1. Pt2Pd3Ge2Sn3 (space group P3m1): PBEsol electronic density of states near the Fermi level (within about 0.2 eV) 0.481 states/eV per atom
2. WMoIrO9 (space group P4mm), at 3 GPa: PET-OMAD-S (machine-learned potential) volume per atom 13.3 Å³/atom
3. KLaPt2Sb2 (space group Pmm2), (001)-plane biaxial strain: -1.5%: PBE unit-cell parameter a 4.427 Å, b-axis lattice constant 4.522 Å, c lattice constant 7.982 Å, density 8.434 g/cm3, average distance from each atom to its closest neighbor 2.884 Å, minimum first-shell distance around K 3.440 Å
4. Sr2HfZrO6 (space group Fm-3m), P = 3 GPa: HSE06@PBE theoretical electronic band gap 5.41 eV
5. CdZnS2 (space group P-4m2): PBE0 theoretical direct gap Eg,dir 3.337 eV
6. PbSe, sheet, +4.8% biaxial strain in its plane: optB88-vdW strain energy Es 41.32 meV per atom, mean in-plane stress (σxx + σyy)/2 (negative in compression) 2.408 N/m
7. Cs3ScCl6 (space group Fm-3m): r2SCAN (remark: doubtful) mh* (harmonic average over directions) 3.648 mₑ
8. Ge3Sb4 (space group P6_3/m): PET-MAD-S 1.6 (machine-learned potential) incompressibility 29 GPa